{"compound": "Hf2PdC", "space_group": "Cmcm", "method": "BEEF-vdW", "cell volume per atom [Å³ per atom]": 16}
{"compound": "monoclinic Hg3SeTe2", "space_group": "Cc", "method": "r2SCAN", "cell volume per atom [Å³ per atom]": 34}
{"compound": "CoIn6", "space_group": "P4/mmm", "system": "+1% uniaxial strain along [100]", "method": "HISS", "cell volume per atom [Å³ per atom]": 23}
{"compound": "cubic AgNi4Ti", "space_group": "F-43m", "system": "P = 10 GPa", "method": "PBEsol", "cell volume per atom [Å³ per atom]": 12}